Calculated properties

Compound & Case & Theory & Remark & ¹⁷O quadrupolar coupling constant C_Q [MHz] \\
\hline
non-crystalline In-Zn oxide of metal composition In:Zn = 1:1 & O atom (bonded to 4 In; 3.48 Å from the defect) at interstitial H (charge -1; as H on metal; nearest metals Zn at 1.7 Å, In at 1.8 Å, In at 3.1 Å, Zn at 3.1 Å and In at 3.3 Å) & HSE06 on r2SCAN geometries & such values missed their lab check; a learned potential made the glass; usually not the lowest form at this charge; includes a lasting rearrangement of the glass & -1.21 \\